formula & system & theory & remark & result \\
\hline
bilayer of GaSe-type Ga2SSe (S-Ga-Ga-Se from the bottom) on ZrS2 sliding from AbC AbbA to AbC BccB stacking & site letters run upward, cations lowercase and anions uppercase, layers constrained to equal in-plane lattice constants & LDA & not checked against measurements; the LDA lacks long-range dispersion & interlayer binding energy (in AbC AbbA stacking) 11.26 meV/Å² \\
a parallel bilayer of MoSi2N4 sliding from AbBcBbA BcCaCcB to AbBcBbA CaAbAaC stacking & at -4% biaxial strain, sites lettered from the bottom, anions in capitals & LDA & not checked against measurements; the LDA lacks long-range dispersion & E_b 8.19 meV/Å² \\